DFT results

| crystal | symmetry | case | theory | work function [eV] |
|---|---|---|---|---|
| WRu3 | P-6m2 | (10-11) surface, ending in W over Ru | r2SCAN | 4.77 |
| (10$\bar{1}$0) Pr$_{2}$Co$_{2}$I surface | P6$_{3}$/mmc | terminated by a half-occupied layer of Pr over Co$_{2}$I | r2SCAN+rVV10 | 2.65 |
| (110) Nb$_{4}$Fe$_{2}$N surface | Fd$\bar{3}$m | terminated by a half-occupied layer of Fe over Nb$_{3}$Fe$_{2}$N | r2SCAN | 4.02 |
| Sr2Pt4Ga3Al | P-4m2 | (101) surface, ending in 2 Sr over PtAl | r2SCAN | 2.16 |
| (10$\bar{1}$1) Mn$_{3}$Al$_{9}$Si surface | P6$_{3}$/mmc | terminated by Si over Al | r2SCAN | 4.64 |
| (20$\bar{1}$) Sc$_{8}$C$_{2}$N$_{3}$ surface | C2/m | terminated by Sc$_{4}$C$_{2}$N over Sc$_{4}$N$_{2}$ | r2SCAN | 2.97 |
| (001) LaPdIn$_{5}$ surface | P4/mmm | terminated by LaIn over 2 In | r2SCAN | 2.79 |
| B82-Zr2Al | P63/mmc | (10-10) surface, ending in half a plane of Zr over ZrAl | r2SCAN | 3.52 |
| (001) Y$_{3}$Ag$_{2}$Au surface | P4/mmm | terminated by Ag over Y | r2SCAN | 4.06 |
| (001) Ti$_{15}$TaO$_{32}$ surface | P$\bar{4}$m2 | terminated by 4 O over 4 Ti, 4 O, 4 O and Ti$_{3}$Ta | r2SCAN+U | 3.66 |
| (001) LaRhC$_{2}$ surface | P4$_{1}$ | terminated by La over C | r2SCAN | 2.22 |
| SrPtSb | P-6m2 | (0001) surface, ending in half a plane of Sr over PtSb | r2SCAN+rVV10 | 1.82 |
| (100) L21 TmAu$_{2}$In surface | - | terminated by TmIn over 2 Au | r2SCAN | 3.59 |
| (100) YScAl$_{2}$ surface | P4/mmm | terminated by YSc over 2 Al | r2SCAN | 3.38 |
| Zr5Te8 | C2/m | (001) surface, ending in Te over Te and 2 Zr | r2SCAN+rVV10 | 5.01 |
| (001) Pt$_{2}$RhSb surface | P4/mmm | terminated by RhSb over 2 Pt | r2SCAN | 4.54 |
| (111) BaZn$_{13}$ surface | Fm$\bar{3}$c | terminated by Ba over 3 Zn | r2SCAN | 2.81 |
| YCo12B6 | R-3m | (02-21) surface, ending in 2 Co over Co2B | r2SCAN | 4.81 |
| (001) FeB-type titanium monosilicide surface | - | terminated by Ti over Si | r2SCAN | 3.95 |
| Zr2NbPd | P4/mmm | (100) surface, ending in half a plane of Zr over NbPd | r2SCAN | 3.08 |
| ErZn12 | I4/mmm | (100) surface, ending in half a plane of Zn over Zn and 4 Zn | r2SCAN | 4.41 |
| La2MgCo | C2/m | (001) surface, ending in La over Mg | r2SCAN | 2.86 |
| (110) Ba$_{3}$Bi$_{4}$O$_{12}$ surface | Im$\bar{3}$m | terminated by BaBi$_{2}$O$_{2}$ over 4 O | r2SCAN | 3.59 |
| VCr2Ga | Ama2 | (011) surface, ending in VCrGa over V | r2SCAN | 4.65 |
| (001) LaBi$_{3}$Mn$_{4}$O$_{12}$ surface | Pm | terminated by 2 O over Bi, O, 2 Mn and LaO | r2SCAN | 4.32 |
| (101) Y$_{3}$AlC$_{3}$ surface | Pmma | terminated by C over C | r2SCAN+rVV10 | 4.28 |
| CrNiP | Pnma | (210) surface, ending in P over Cr | r2SCAN | 4.69 |
| (0001) YRu$_{3}$Si$_{2}$ surface | P6/mmm | terminated by YSi$_{2}$ over 3 Ru | r2SCAN | 4.12 |
| (001) YCI surface | C2/m | terminated by I over Y | r2SCAN+rVV10 | 4.42 |
| NbAs | I41md | (101) surface, ending in half a plane of As over As and Nb | r2SCAN | 5.13 |
| Ca2AgSi3 | Fmmm | (001) surface, ending in 2 Ca over AgSi | r2SCAN | 2.83 |
| half-Heusler MgPtSb | F-43m | (111) surface, ending in Sb over Pt | r2SCAN | 4.74 |